Within rev-vdW-DF2, solid Mn2(C8H6)(CO)6 (C8H6 has SMILES C1=CC2=CC=CC2=C1) (molecular crystal, sp. gr. P-1, Z(primitive) = 1) is found to have a volumetric mass density of 1.901 g/cm^3 and a lowest zone-center optical phonon frequency of 57 cm^-1.

Ni randomly substituted for Ru in ruthenium aluminide (RuAl) (Pm-3m) (6% of Ru sites, equivalent to 2.8 per 100 total lattice sites) was studied in PBEsol, where its mass per unit volume equals 7.94 g/cm^3 and its (V − V_perfect)/V_perfect at equal number of lattice sites (uncertainty ≥ 0.5 pp) equals -0.4 %.

Disorder due to antisite defects in Zr4Al3 (P6/mmm) (S_LRO = 0.01, versus 1 for the ordered crystal and 0 for random site occupancy) was studied in PBEsol (remark: the lattice partly rebuilt itself on relaxing; a cell changed shape, which a film might not allow), where its mass per unit volume equals 5.32 g/cm^3 and its (V − V_perfect)/V_perfect at equal number of lattice sites (uncertainty ≥ 0.5 pp) equals 3.3 %.

Within PBEsol, Zn randomly substituted for Ta in tantalum metal (Ta) (Im-3m) (concentration of 12.0 per 100 host sites) is found to have a mass per unit volume of 16.2 g/cm^3 and a (V − V_perfect)/V_perfect at equal number of lattice sites (uncertainty ≥ 0.5 pp) of -2.3 %.

solid Al2(C11H21N3Si2)2(Me)2 (C11H21N3Si2 has SMILES C[Si](C)(C)N=c1cccc([N-][Si](C)(C)C)[n-]1) (molecular crystal, space group P21/c, 4 formula units per primitive cell) was studied in rev-vdW-DF2, where its volumetric mass density equals 1.136 g/cm^3 and its lattice repeat distance along the unique axis equals 12.535 Å.

Within PBEsol, randomly distributed Al vacancies in Sc2Al (P63/mmc) (18% of Al sites, equivalent to 5.9 per 100 total lattice sites) (remark: many defects may have changed form on relaxing) is found to have a mass per unit volume of 3.07 g/cm^3 and a (V − V_perfect)/V_perfect at equal number of lattice sites (uncertainty ≥ 0.5 pp) of -2.3 %.